Computed values

Formula; Space group; Case; Theory; Remark; Result
TiPtSi; Pnma; -2.4% biaxial strain in the (100) plane; PBE; -; "energy relative to the unstrained cell 19.38 meV/atom; mean in-plane stress, positive in tension -8.781 GPa"
Ta6Mo; C2/m; +2% uniaxial strain along [010]; SevenNet-0 (machine-learned potential); -; "energy relative to the unstrained cell 1.700 meV/atom; uniaxial stress, positive in tension 1.492 GPa"
SiGe11; P3m1; +0.75% uniaxial strain along [11-20]; PBE; -; "energy relative to the unstrained cell 0.500 meV/atom; uniaxial stress, positive in tension 0.902 GPa"
TaPt3; Pmmn; -3% biaxial strain in the (001) plane; EAM (force field); -; "energy relative to the unstrained cell 17.11 meV/atom; mean in-plane stress, positive in tension -5.713 GPa"
anatase titanium dioxide; I41/amd; -1.5% biaxial strain in the (100) plane; PET-OMAD-S (machine-learned potential); -; "energy relative to the unstrained cell 5.297 meV/atom; mean in-plane stress, positive in tension -5.171 GPa"
tetragonal barium peroxide; -; +2% uniaxial strain along [100]; PET-OMat-S (machine-learned potential); -; "energy relative to the unstrained cell 1.927 meV/atom; uniaxial stress, positive in tension 1.818 GPa"
alpha-sodium hydroxide; -; +1.8% shear strain between [100] and [010]; PET-OMAD-S+D3(BJ) (machine-learned potential); -; "energy relative to the unstrained cell -0.798 meV/atom; shear stress -0.686 GPa"
InGaAlP3; Cm; -4.5% uniaxial strain along [010], other dimensions held; GFN1-xTB (tight binding); -; "energy relative to the unstrained cell 19.51 meV/atom; uniaxial stress, positive in tension -6.271 GPa"
hafnium germanate; Cmmm; +3% biaxial strain in the (001) plane, other dimensions held; SevenNet-l3i5 (machine-learned potential); -; "energy relative to the unstrained cell 25.52 meV/atom; mean in-plane stress, positive in tension 11.11 GPa"
Ge3Si5; Pmm2; +3% biaxial strain in the (001) plane; PBEsol; -; "energy relative to the unstrained cell 17.05 meV/atom; mean in-plane stress, positive in tension 4.086 GPa"
HfSnS2Se2; -; sheet, +0.5% uniaxial strain along a shortest lattice vector; r²SCAN; -; "energy relative to the unstrained cell 0.196 meV/atom; uniaxial stress, positive in tension 0.367 N/m"
kesterite CZTSe; -; +3.38% shear strain between [110] and [001]; PBE; -; "energy relative to the unstrained cell 2.814 meV/atom; shear stress 1.123 GPa"
glaserite-type K1.5Na0.5CrO4; -; -3% uniaxial strain along [0001], other dimensions held; LDA; -; "energy relative to the unstrained cell 4.561 meV/atom; uniaxial stress, positive in tension -3.589 GPa"
MoCrO5S; Pm; -0.5% biaxial strain in the (001) plane; LDA; doubtful: it relaxed to a cell whose proportions differ from the given one's by over 8%; "energy relative to the unstrained cell 0.362 meV/atom; mean in-plane stress, positive in tension -0.754 GPa"
ZnTe; F-43m; +1.6% uniaxial strain along [001], other dimensions held; RPBE; -; "energy relative to the unstrained cell 1.336 meV/atom; uniaxial stress, positive in tension 0.901 GPa"
CsAuCuCl3; Ama2; +1.6% uniaxial strain along [100], other dimensions held; PBE; -; "energy relative to the unstrained cell 0.342 meV/atom; uniaxial stress, positive in tension 0.212 GPa"
ordered Cd0.5Zn0.5Se0.5Te0.5; P3m1; +1.6% uniaxial strain along [11-20]; PBEsol; -; "energy relative to the unstrained cell 0.818 meV/atom; uniaxial stress, positive in tension 0.671 GPa"
Co2PtNiSi4; Pm; -1% biaxial strain in the (010) plane; PET-OMat-S (machine-learned potential); -; "energy relative to the unstrained cell 1.167 meV/atom; mean in-plane stress, positive in tension -1.469 GPa"
ordered CdSe0.5Te0.5; P3m1; +2.25% biaxial strain in the (0001) plane, other dimensions held; PBE; -; "energy relative to the unstrained cell 8.376 meV/atom; mean in-plane stress, positive in tension 1.850 GPa"
Ba2ZrSnO6; P4/mmm; +3% biaxial strain in the (100) plane, other dimensions held; rigid-ion Morse (force field); -; "energy relative to the unstrained cell 29.58 meV/atom; mean in-plane stress, positive in tension 10.02 GPa"
ordered Sn0.375Si0.125Ge0.5; Cm; +0.5% biaxial strain in the (001) plane; GFN1-xTB (tight binding); -; "energy relative to the unstrained cell 0.359 meV/atom; mean in-plane stress, positive in tension 0.411 GPa"
Al3AsSb2; P3m1; +1.5% shear strain between [0001] and [1-100]; PBEsol; -; "energy relative to the unstrained cell 0.529 meV/atom; shear stress 0.419 GPa"
GaAl2B2N5; R3m; -1.2% uniaxial strain along [0001]; SevenNet-l3i5 (machine-learned potential); -; "energy relative to the unstrained cell 2.150 meV/atom; uniaxial stress, positive in tension -6.398 GPa"
indium bismuthide; F-43m; -1.6% biaxial strain in the (110) plane; optB88-vdW; -; "energy relative to the unstrained cell 3.044 meV/atom; mean in-plane stress, positive in tension -0.791 GPa"